First-principles data

crystal	symmetry	theory	result
Ba₂YBiO₆	R3̄, #148	r2SCAN, under hydrostatic pressure	bulk modulus K under hydrostatic loading 127 GPa
Ag2MnGaO4	C2/m	r2SCAN, under hydrostatic pressure	bulk modulus K under hydrostatic loading 140 GPa
Ba2ScPaO6	Fm-3m	r²SCAN	bulk modulus K under hydrostatic loading 139 GPa; maximum zone-center phonon frequency without the nonanalytic correction 777 cm⁻¹
Tl₂SnCl₆	Fm3̄m, #225	r2SCAN+rVV10, under hydrostatic pressure	bulk modulus K under hydrostatic loading 23 GPa
Ba₃Cu₂S₂F₄	Cmmm, #65	r2SCAN, under hydrostatic pressure	bulk modulus K under hydrostatic loading 47 GPa
BaGe₂S₅	Cm, #8	r2SCAN+rVV10, under hydrostatic pressure	bulk modulus K under hydrostatic loading 32 GPa
EuSO₄	I4₁/a, #88	r2SCAN+rVV10, under hydrostatic pressure	bulk modulus K under hydrostatic loading 92 GPa
Tl₂PtS₂	Pbam, #55	r2SCAN+rVV10, under hydrostatic pressure	bulk modulus K under hydrostatic loading 48 GPa